When Cl on O's site in a stack of amorphous ZrO2 between TiN(001) electrodes with 5.2 more O per nm² (2.1 Å from the electrode's outer plane at interface 1, at a site bonded to 1 Ti + 2 Zr, 8.6×10¹³ per cm²) is calculated with GGA-PBEsol (remark: one site in one model; includes a wider rearrangement of the stack; not checked against measurements), the defect formation energy, EF set by the metal electrode, μ from the total energies of the Cl₂ and O₂ molecules is 2.92 eV. When a Ti vacancy in a stack of amorphous Ta2O5 between TiN(001) electrodes with 5.2 more O per nm² (electrode plane in contact with the oxide, interface 1, first shell of 5 N + 1 O, defect coverage 8.6×10¹³ cm⁻²) is calculated with HSE (remark: one site in one model; a hybrid's energy for a metal is a doubtful reference; not checked against measurements), the E_f(EF = EF,electrode) relative to hcp Ti is 4.19 eV.